Calculated properties

Crystal	Space group	Theory	Result
Ca2O6TcV	P21/c, No. 14	r²SCAN+U	calculated minimum direct band gap 0.95 eV
Cl6CuPd2	P21/c, No. 14	r²SCAN+rVV10	calculated minimum direct band gap 0.76 eV
Si3H3OBr7·2H2O	P1, No. 1	HSE	calculated minimum direct band gap 5.43 eV
As2Li2Si	P-4m2, No. 115	HSE	calculated minimum direct band gap 0.51 eV
NiO3Pd	R-3, No. 148	r²SCAN+rVV10	calculated minimum direct band gap 1.40 eV
Li8O9Sb2	C2/m, No. 12	HSE	calculated minimum direct band gap 4.51 eV
cubic Na3SbSe4	I-43m	HSE	calculated minimum direct band gap 2.08 eV; density ρ 3.95 g cm⁻³; formation energy with respect to competing phases -8 meV/atom
Br4CsLa	R-3m, No. 166	HSEsol	calculated minimum direct band gap 5.21 eV; density ρ 4.30 g cm⁻³; formation energy with respect to competing phases 58 meV/atom